DFT results

Formula, Symmetry, System, Functional, Remark, Surface energy [J/m2]
NbZnGaAl(001) surface, I-4m2, -, r²SCAN, -, 1.7
HfTa2Co2CuInSn2(010) surface, Imm2, ISPIN = 1, r²SCAN, -, 2.2
WAl3(010) surface, C2/m, -, r²SCAN, -, 1.2
CaSnTe2(210) surface, P4/mmm, -, r2SCAN+rVV10, -, 0.5
BaTi2O5(110) surface, C2, -, r²SCAN, -, 0.9
Ti4Re3Pd, P4/mmm, (112) surface, r²SCAN, -, 2.8
Nd2CuGa3(110) surface, Imm2, -, r²SCAN, -, 1.1
BaGd7Sc8O15F(120) surface, Cm, -, r²SCAN, may be polar, 0.8
ZnInAsTe(010) surface, Pmn2_1, -, r2SCAN+rVV10, -, 0.4
Mg13InTe7Se7, R3, (10-17) surface, r²SCAN, -, 0.5
Ca4TeO7(11-1) surface, P2_1, -, r²SCAN, -, 1.2
Zn9In(CN2)10(111) surface, P1, -, r²SCAN, -, 0.4
La23Zr, P63/mcm, (11-21) surface, r²SCAN, -, 0.8
ZnBeTe2(210) surface, Pna2_1, -, r²SCAN, -, 0.3
Sm3Ru4Ge13(110) surface, Pm-3n, -, r²SCAN, -, 1.1
Tl3NdSe3(102) surface, P2_1/m, -, r2SCAN+rVV10, -, 0.2
HfNi(410) surface, Pnma, ISPIN = 1, r²SCAN, -, 2.0
CsY3S4, R-3m, (0001) surface, r2SCAN+rVV10, -, 0.5
TaOI3(100) surface, P2_1/m, -, r2SCAN+rVV10, -, 0.1
Li5SbTe(112) surface, P4/mmm, -, r2SCAN+rVV10, -, 0.6
2H-YCuO2, P63/mmc, (21-30) surface, r²SCAN, -, 1.1
Ba7Ta8O24, Pm-3m, (310) surface, r²SCAN, -, 1.3
Ni5BeGe3, P63/mcm, "(11-22) surface, no spin", r²SCAN, -, 1.2
Er2RhAs2(0001) surface, P6_3/mmc, -, r2SCAN+rVV10, -, 1.4